According to DFT-r2SCAN, a neutral O interstitial in YInSe2 (R3m) (28-atom cell, from the pure elements) has a formation energy E_f of -2.47 eV.

At the DFT-PBEsol level, V_O[0] (site 3 of 4) in willemite-type zinc orthogermanate (vs. pure elements, 42 atoms/cell) shows a formation energy E_f of 3.72 eV.

At the optPBE-vdW level, V_Ti[0] in Ti₃ZnN (P6₃/mmc) (vs. pure elements, 30 atoms/cell) (remark: doubtful: it includes the strain energy of another functional's geometry) shows a formation energy E_f of 2.98 eV.

At the DFT-r2SCAN level, V_Pb[0] (site 3 of 4) in Pb₇STe₆ (C2/m) (vs. pure elements, 42 atoms/cell) shows a formation energy E_f of 2.23 eV.

At the DFT-r2SCAN level, N_C[0] in Nb₃CN₂ (R32) (vs. pure elements, 48 atoms/cell) shows a formation energy E_f of -1.40 eV.

At the DFT-PBEsol level, Pd_Y[0] in Y₃PdAl₅ (P31m) (vs. pure elements, 27 atoms/cell) shows a formation energy E_f of 1.65 eV.

According to r2SCAN+rVV10, Hᵢ[0] in HgGaAlS₃Se (P1) (vs. pure elements, 35 atoms/cell) has a formation energy E_f of 1.61 eV.

According to DFT-r2SCAN, V_Pt[0] in Hf₂MoPt (P4/mmm) (vs. pure elements, 32 atoms/cell) has a formation energy E_f of 3.19 eV.

According to DFT-PBEsol, a neutral Ta-on-Ti antisite (site 3 of 3) in Ti3Ta4SiC4 (P3m1) (48-atom cell, from the pure elements) has a formation energy E_f of 0.58 eV.

At the DFT-PBEsol level, a neutral Se vacancy (site 1 of 4) in a sheet of In7GaSe8 (32-atom cell, from the pure elements) shows a formation energy E_f of 2.53 eV.

At the SCAN level, V_Y[0] in YInSe₃ (R3c) (vs. pure elements, 30 atoms/cell) (remark: doubtful: it includes the strain energy of another functional's geometry) shows a formation energy E_f of 6.80 eV.

At the DFT-PBEsol level, Al_In[0] in InAl₅P₂As₄ (P3m1) (vs. pure elements, 48 atoms/cell) shows a formation energy E_f of -0.73 eV.

At the DFT-PBEsol level, a neutral Pb vacancy (next to 6 Se) in Pb4SSe2Te (R3m) (32-atom cell, from the pure elements) shows a formation energy E_f of 2.20 eV.

At the MS1 level, V_S[0] (5-fold site) in Ba₆ZrS₈ (Fm3̄m) (vs. pure elements, 30 atoms/cell) (remark: doubtful: it includes the strain energy of another functional's geometry) shows a formation energy E_f of 4.66 eV.

According to PET-OMAD-S (machine-learned potential), Yᵢ[0] in Y₂AuIn₈ (P4/mmm) (vs. pure elements, 33 atoms/cell) has a formation energy E_f of -0.24 eV.

At the DFT-r2SCAN level, a neutral Ni vacancy (site 1 of 2) in Ni3Ag3Sn2 (Pmm2) (32-atom cell, from the pure elements) shows a formation energy E_f of 0.20 eV.

At the DFT-r2SCAN level, V_Cu[0] (site 1 of 4) in Cu₈In₃Sn (Cm) (vs. pure elements, 36 atoms/cell) shows a formation energy E_f of 0.78 eV.

According to MACE-MPA-0 (machine-learned potential), Zn_Cd[0] in MgCdZnO₃ (P6₃mc) (vs. pure elements, 48 atoms/cell) has a formation energy E_f of -1.03 eV.

According to DFT (LDA), a neutral Co vacancy in TiCoSn (P63/mmc) (36-atom cell, from the pure elements) (remark: doubtful: it includes the strain energy of another functional's geometry) has a formation energy E_f of 0.22 eV.

According to DFT-r2SCAN, a neutral Ti-on-In antisite in Ti3In (Pm-3n) (32-atom cell, In-rich) has a formation energy E_f of 1.24 eV.

According to DFT-HSE06, V_B[0] in tungsten diboride (WB₂) (R3̄m) (supercell of 36 atoms, under boron-rich conditions) (remark: doubtful: it includes the strain energy of another functional's geometry) has a formation energy E_f of 3.98 eV.

According to DFT-r2SCAN, Liᵢ[0] in CuMnFe₄O₈ (F4̄3m) (vs. pure elements, 28 atoms/cell) has a formation energy E_f of -1.54 eV.

At the DFT-PBEsol level, V_Rh[0] in Rh₂Pt₇ (P3̄1m) (supercell of 27 atoms, under rhodium-rich conditions) shows a formation energy E_f of 1.18 eV.

At the DFT (LDA) level, Siᵢ[0] in NaY₃SiS₇ (P6₃) (vs. pure elements, 24 atoms/cell) (remark: doubtful: it includes the strain energy of another functional's geometry) shows a formation energy E_f of 2.80 eV.